Simulation summary

CoPtSnO<sub>6</sub> in P4<sub>2</sub>nm
functional: r2SCAN+U
bare plasma frequency ω<sub>pl</sub>: 0.93 eV
root mean square (RMS) electron velocity on the Fermi surface: 1.24 ×10⁵ m/s
electrical resistivity times electron MFP: 73.1 ×10⁻¹⁶ Ω m²
minimum plasma frequency: 0.48 eV
maximum Drude plasma frequency: 1.09 eV
product of bulk resistivity and mean free path (ρ<sub>0λ</sub>) along the optimal axis: 54.7 ×10⁻¹⁶ Ω m²

YNiIr<sub>2</sub>Al<sub>4</sub> in R-3m
functional: r2SCAN
reflectance at 450 nm: 44 %
reflectance at 550 nm: 53 %
reflectance at 633 nm: 50 %
reflectance at 650 nm: 51 %

Rb<sub>4</sub>KCu<sub>3</sub>F<sub>12</sub> in I4/mmm
functional: r2SCAN shifted to the HSE06 gap
real part of the refractive index at 589 nm with the electric field perpendicular to c: 3.85
refractive index at 589 nm for light polarized along c: 1.74

Li<sub>3</sub>NpTi<sub>2</sub>Se<sub>6</sub> in C2/m
functional: r2SCAN
Fermi-level density of states: 0.19 per eV per atom

Hf<sub>2</sub>Zr<sub>3</sub>Ga<sub>3</sub> in P6<sub>3</sub>/mcm
functional: r2SCAN
density of states at the Fermi energy including spin-orbit interaction: 0.76 per eV per atom

NiAu6Zn2 in C2/m
functional: r2SCAN
density of states at the Fermi energy including spin-orbit interaction: 0.31 per eV per atom

RbPbScF6 in Imma
functional: r2SCAN
electron DOS effective mass: 0.90 m_0
effective DOS N<sub>c</sub> (T = 300 K): 2.1e+19 per cm³
energy separation to the next conduction band: 0.78 eV
effective hole mass: 2.5 m_0
density-of-states mass m<sub>d</sub>* for holes: 4.8 m_0
effective density of states in the valence band at room temperature: 2.7e+20 per cm³

Hf2N2Se in P-3m1
functional: HSE06
calculated minimum direct band gap: 2.83 eV
calculated SOC-corrected band gap: 1.28 eV
calculated lowest direct energy gap with spin–orbit effects: 2.84 eV

TbRhSb in Pnma, 121Sb Mössbauer spectrum
functional: r2SCAN
Sb isomer shift δ (vs. InSb): 2.30 mm/s
quadrupole coupling eQV_zz at the Sb site: -3.50 mm/s
electric field gradient V<sub>zz</sub> at Sb: 7.98 ×10²¹ V/m²
antimony electric field gradient (EFG) asymmetry parameter: 0.12

CeTh<sub>3</sub>O<sub>8</sub> in Pm-3m
functional: r2SCAN
shortest Ce–O bond length: 2.39 Å
shortest Th–O bond length: 2.42 Å

HfRhGa<sub>4</sub> in Cmcm
functional: r2SCAN
unscreened free-electron (Drude) plasma energy: 4.07 eV
lowest unscreened intraband plasma energy over electric-field directions: 3.10 eV
first (lowest) plasmon energy: 15.07 eV
solar absorptance of an opaque sample: 40 %
visible light transmittance of a 10 nm film: 16 %
width of the energy range where the principal components of Re ε differ in sign: 0.00 eV

SrLaAuTeSe2 in Cmcm
functional: r2SCAN+rVV10
rate of change of the band gap with pressure: 21.3 meV/GPa
calculated band-gap deformation potential dE_g/d ln V: -0.84 eV
calculated change in the smallest direct energy gap per unit volumetric strain: -0.88 eV
inverse volume compressibility: 39.7 GPa